DFT results

Compound, System, Theory, Remark, Core-level C 1s binding-energy shift (relative to C bonded to 3 H and N in gaseous In(NMe2)3) [eV]
hydroxylated (0001) slab of wurtzite ZnO (bridging OH: 5.6 nm⁻²), "C atom (in C4H12InN2; bonded to 3 H and N; C-N 1.44 Å; one of 2 alike) of the adsorbed product of the step O-H* + In(NMe2)3 → O-In(NMe2)2* + HNMe2, at a coverage of 0.92/nm²", PBEsol ΔSCF on r2SCAN+rVV10 geometries, not checked against measurements; the slab has an unscreened polarization field; the product may have lower forms, -2.40